First-principles data

wurtzite AlN in P63mc, Na on Al's site, charge -1, spin 1/2, about Cs symmetry, nucleus: N with 4 Al at 1.88 to 1.90 Å, 2.83 Å from the atom with the most spin, mean of 2 alike by HSE06 => isotropic hyperfine parameter A_iso of ¹⁴N 3.62 MHz, ¹⁴N anisotropic hyperfine constant b (A∥ = a + 2b) 2.71 MHz, ¹⁴N NQCC -0.07 MHz, net unpaired spin inside the atomic Voronoi polyhedron 0.046 electrons, s-orbital spin population in the atom's PAW sphere 0.002 electrons, PAW-sphere p spin population of the atom 0.035 electrons